1. N-decorated O vacancy near the interface of amorphous SiO2 on amorphous InGaZnO4, 2.2 Å deep in a-InGaZnO4, measured from interface 1: HISS (remark: one site in one model; a nearby site is lower; a lower state of another sort isn't counted; includes a wider rearrangement of the stack; an unsure charge correction; the same calculation in HSE06 missed its lab check) Fermi level above the amorphous InGaZnO4 VBM at which charge states +4 and +2 have equal formation energy 2.02 eV